DFT results

Ba-Ga-Sn compound Ba₂Ga₃Sn in Pmm2, Sb_Sn, 1 of 4 replaced by HSE06 => substitution energy E_sub -0.37 eV
Mn-Fe-Pt-Ni compound MnFePt₂Ni₄ in C2/m, Al_Fe, 1 of 4 replaced by SevenNet-l3i5 (machine-learned potential) => substitution energy E_sub -1.19 eV
rhombohedral TaBiBa₂O₆, Cr_Bi, 1 of 4 replaced by HSE06 => substitution energy E_sub -2.43 eV
CdHg3SeTe3 in R3m, Sb substituting for Se, 1 in 4 by PET-OMat-S+D3(BJ) (machine-learned potential) => substitution energy E_sub 1.13 eV
Ta-Sn compound TaSn₂ in P3₂12, Ge_Sn, 1 of 18 replaced by PBEsol => substitution energy E_sub -0.23 eV
KCu2NbSe4 in Pm, Sb substituting for Se (next to 1 Cu and 1 Nb), 1 in 16 by PET-OMat-S (machine-learned potential) => substitution energy E_sub 2.22 eV
alpha-trizinc diphosphide, vanadium substitutional on Zn (site 3 of 3), 1 of 24 replaced by r2SCAN => substitution energy E_sub 0.30 eV
CaRbH₂F in P4/mmm, Mg_Ca, 1 of 6 replaced by PBEsol => substitution energy E_sub 0.95 eV
ordered Hg₀.₃₇₅Zn₀.₆₂₅Te in Cm, Cu_Zn (site 3 of 4), 1 of 10 replaced by PBEsol => substitution energy E_sub 0.90 eV
ZrHfCS in P6̄m2, F_C, 1 of 8 replaced by HSE06 => substitution energy E_sub 0.49 eV
Tl₅Te₂Br in I4/mcm, Cl_Br, 1 of 4 replaced by r2SCAN+rVV10+SOC (remark: doubtful: it includes the strain energy of another functional's geometry) => substitution energy E_sub -0.09 eV
Y5Co2Si in Fmmm, La substituting for Y (5-fold site), 1 in 20 by HSE06 => substitution energy E_sub -0.14 eV